Simulation summary

compound & space group & case & experiment & functional & remark & result \\
\hline
β-(Al0.125Ga0.875)2O3/β-Al0.75In0.5Ga0.75O3 heterojunction grown on β-Al1.25In0.5Ga0.25O3(010) & - & - & - & a dielectric-dependent hybrid with spin–orbit coupling & - & electron barrier from the first layer into the second -0.234 eV; theoretical first layer's gap 5.20 eV; theoretical second layer's gap 4.96 eV \\
fcc Al(110)/α-Nd2S3(101) interface, lattice match 3 & - & - & - & r2SCAN+rVV10 with HSE06 band edges & this method failed a lab check: a barrier's change between two metals on one substrate; 4f levels left out & electron barrier -0.0729 eV; hole barrier 1.50 eV \\
cubic GaAs(110) covered by monoclinic Bi2In4S9(001) & - & - & - & r2SCAN+rVV10 & - & work of separation 1.00 J/m²; shortest distance across 2.31 Å; interface dipole 0.0864 eV \\
Dy/In2AsP(001) & - & - & - & r2SCAN with HSE06 band edges & this method failed a lab check: a barrier's change between two contacts on one III–V crystal; this method failed a lab check: a barrier's change between two nitrides or other such compounds on Si or Ge; 4f levels left out & electron barrier -0.370 eV; hole barrier 1.12 eV \\
cubic Si(100)/cubic SrTiO3(100) interface & - & - & the interface of Si with SrTiO3: conduction band offset = 0 eV (in size, photoemission); the interface of SrTiO3 with Si: valence band offset = 2.1 eV (Si's edge is the higher) & r2SCAN+rVV10 with HSE06 band edges & - & valence offset (film less substrate) 2.42 eV; conduction offset (film less substrate) 0.204 eV \\
orthorhombic Ta3N5(001) covered by cubic ZrRu(110) & - & - & - & r2SCAN+rVV10 & - & shortest distance across 2.09 Å; interface dipole 1.22 eV \\
Fm-3m PtSn2(110) on Cc Cu2SiS3(010) & - & - & - & r2SCAN+rVV10 & - & shortest distance across 2.39 Å; interface dipole -0.840 eV \\
Fd-3m Ge(110) on Pnma Sr3SiO(100) & - & - & - & r2SCAN+rVV10 & - & work of separation 1.69 J/m²; shortest distance across 2.28 Å; interface dipole 2.59 eV \\
Co(0001) on a spinel-structured ZnAl2O4(001) substrate & - & - & - & r2SCAN+rVV10 & - & spacing 2.21 Å \\
cubic GaAs(110)/cubic Si(110) interface & - & - & the interface of Si with GaAs: valence band offset = 0.05 eV (in size, photoemission), conduction band offset = 0.19 eV (in size, (110) face, amorphous Si on GaAs(110), photoemission) & r2SCAN+rVV10 with HSE06 band edges & - & valence offset (film less substrate) 0.165 eV; conduction offset (film less substrate) 0.355 eV \\
tetragonal TlInSe2(100) covered by fcc Al(100), lattice match 4 & - & - & - & r2SCAN+rVV10 & - & shortest distance across 2.57 Å; interface dipole -0.331 eV \\
spinel MgIn2S4(100) covered by fcc Au(111) & - & - & - & r2SCAN+rVV10 & this method failed a lab check: work of separation & work of separation 0.978 J/m² \\
cubic V3Ge(110) covered by tetragonal CoPt(100) & - & - & - & r2SCAN+rVV10 & - & work of separation 6.28 J/m²; shortest distance across 2.41 Å; contact potential 0.910 eV \\
pyrite-type RuSe2(100)/cubic PbS(100) interface & - & - & - & r2SCAN+rVV10 with HSE06 band edges & - & valence offset (film less substrate) -0.487 eV; conduction offset (film less substrate) 0.296 eV \\
cubic ZrO2(111)/trigonal SrZn2P2(0001) interface & - & - & - & r2SCAN+rVV10 with HSE06 band edges & - & valence offset (film less substrate) -3.70 eV; conduction offset (film less substrate) -0.150 eV \\
GaSe(0001) [P63/mmc] covered by tetragonal Hf2Ge(101) & - & - & - & r2SCAN+rVV10 & - & shortest distance across 2.73 Å; interface dipole -0.440 eV \\
hexagonal AlN(10-10) covered by orthorhombic Mg2SiO4(100) & - & - & - & r2SCAN+rVV10 & - & work of separation 2.43 J/m²; shortest distance across 1.88 Å; interface dipole -1.15 eV \\
GaAs0.25Sb0.75/In0.9375Al0.0625As on GaAs0.25Sb0.75(001) & - & - & - & HSE06 with spin–orbit coupling & - & electron barrier from the first layer into the second -0.601 eV; hole barrier from the first layer into the second 0.478 eV; theoretical first layer's gap 0.570 eV; theoretical second layer's gap 0.447 eV \\
cubic Rb2TeCl6(110)/rhombohedral CdCN2(01-12) interface & - & - & - & r2SCAN+rVV10 with HSE06 band edges & - & valence offset (film less substrate) -1.49 eV; conduction offset (film less substrate) -2.01 eV \\
Mo3Ti & Immm, no. 71 & (103) facet & - & r2SCAN & - & work function 3.81 eV \\
Er3Si5 on AlGaAs2(001) & - & - & - & r2SCAN & - & interface energy -0.0368 J/m² \\
Cr(110) on a β-YF3-structured YF3(111) substrate & - & - & - & r2SCAN+rVV10 with HSE06 band edges & - & electron barrier 3.58 eV \\
trigonal CaCd2As2(0001) covered by CsCl-type NdHg(100), lattice match 2 & - & - & - & r2SCAN+rVV10 & this method failed a lab check: work of separation & work of separation 1.92 J/m² \\
cubic RbI(110) covered by cubic SrZrO3(110) & - & - & - & r2SCAN+rVV10 & - & work of separation 0.562 J/m²; shortest distance across 2.82 Å; interface dipole 0.556 eV \\
Fm-3m CaO(100) on Cmc21 SrBi2Ta2O9(100) & - & - & - & r2SCAN+rVV10 & - & shortest distance across 2.17 Å; interface dipole -3.26 eV \\
hexagonal Ta4AlC3(0001)/orthorhombic Ca2Ga2O5(110) interface & - & - & - & r2SCAN+rVV10 with HSE06 band edges & this method failed a lab check: a barrier's change between two metals on one substrate & electron barrier 0.759 eV; hole barrier 3.25 eV \\
rutile RuO2(100)/rhombohedral MoS2(0001) interface & - & - & - & r2SCAN+rVV10 with HSE06 band edges & this method failed a lab check: a barrier's change between two metals on one substrate & electron barrier 1.15 eV; hole barrier 0.265 eV \\
cubic GaSb(100) covered by L-Mg2NF(001), lattice match 2 & - & - & - & r2SCAN+rVV10 & - & work of separation 1.15 J/m²; shortest distance across 1.97 Å; interface dipole -1.22 eV \\
P4/nmm SrHCl(001) on P4/nmm PbClF(001), fit 2 & - & - & - & r2SCAN+rVV10 with HSE06 band edges & - & valence offset (film less substrate) 1.23 eV; conduction offset (film less substrate) 1.98 eV \\
cubic KZnF3(110) covered by L12 Ni3Si(110) & - & - & - & r2SCAN+rVV10 & this method failed a lab check: work of separation & work of separation 1.08 J/m² \\
tetragonal Ba2OTe(001) covered by cubic NiAl(110) & - & - & - & r2SCAN+rVV10 & - & shortest distance across 2.80 Å; interface dipole 1.80 eV \\
bcc V(110)/cubic CuBr(100) interface & - & - & - & r2SCAN+rVV10 with HSE06 band edges & this method failed a lab check: a barrier's change between two metals on one substrate & electron barrier 1.27 eV; hole barrier 0.917 eV \\